SnC₇ in P-43m; DFT (PBE) (remark: without LO-TO splitting); highest zone-center phonon frequency: 1153 cm-1
Bi₂SbTe₃ in P-3m1; DFT (PBE); density of states at the Fermi level: 0.548 states/eV per atom
WMoS₃Se, isolated sheet, -1.6% uniaxial strain in its plane, at right angles to a shortest lattice vector; Stillinger-Weber (force field); energy relative to the unstrained cell: 2.553 meV/atom; uniaxial stress, positive in tension: -1.772 N/m
Cd₆HgTe₇ in R3m, +1.5% uniaxial strain along [0001]; PET-OMat-S (machine-learned potential); energy relative to the unstrained cell: 1.275 meV/atom; uniaxial stress, positive in tension: 0.737 GPa
body-centered cubic V, at 1.5 GPa; DFT (PBEsol); density of states within about 0.2 eV of the Fermi level: 1.695 states/eV per atom; mean Fermi velocity: 4.125 10⁵ m/s; melting point: 2239 K; vs experimental value: V (bcc, Im-3m) at ambient pressure: melting point 1900 °C
CdSbS₂Br in C2/m, -1.5% uniaxial strain along [100]; DFT (PBEsol); energy relative to the unstrained cell: 0.747 meV/atom; uniaxial stress, positive in tension: -0.654 GPa
YSc₂Ga₃N₆ in C2/m; PET-OMAD-S (machine-learned potential) (remark: without LO-TO splitting); highest zone-center phonon frequency: 629 cm-1
GeSi₃ in Pmn2₁, +3% biaxial strain in the (010) plane, other dimensions held; DFT (PBEsol); mean distance to the nearest neighbour: 2.396 Å; shortest distance from Ge to its first shell of neighbours: 2.432 Å; longest distance from Ge to its first shell of neighbours: 2.451 Å